Calculated properties

We ran HSE on the manganese gallium germanide Mn<sub>6</sub>GaGe in P4/mmm, #123 ((100)-plane biaxial strain: -2%) and found that its net magnetic moment μ is 1.0 μ_B/atom.